DFT results

Compound  Space group  System  Functional  Result  measured
monoclinic GeN4SiZn2  Pm, No. 6  cell parameters taken from Zn2SnSiN4  SG4  computed direct band gap 0.250 eV  -
monoclinic magnesium yttrium selenide MgY4Se7  Cm, No. 8  +3% uniaxial strain parallel to [010]  HSE06  computed direct band gap 1.963 eV  -
CaTiO3  R3c  -  GW (G0W0 from HSE06)  computed direct band gap 5.090 eV  CaTiO3 (orthorhombic perovskite, Pnma): smallest direct gap 3.5 eV (Gamma-Gamma, approximate)
tetragonal indium aluminum antimonide InAlSb2  P-4m2, No. 115  -1.6% biaxial strain parallel to (001)  HSE06  computed direct band gap 1.203 eV; ΔE vs. the undeformed cell 4.057 meV per atom; half-trace of the in-plane stress tensor (compression negative) -1.291 GPa  -
tetragonal Al3As2N  I-4m2, No. 119  +4.5% biaxial strain parallel to (001)  GW (G0W0 from r2SCAN)  computed direct band gap 1.782 eV  -
SrPb5Te6  C2/m  on the lattice of SrSn5Te6  r2SCAN+rVV10+SOC  computed direct band gap 0.462 eV  -
tetragonal lead cadmium selenide Pb6CdSe7  I4/mmm, No. 139  -  WC  computed direct band gap 0.440 eV  -
tetragonal indium gallium aluminum sulfide In2GaAlS4  I-4, No. 82  -  GW (G0W0 from HSE06)  computed direct band gap 2.897 eV  -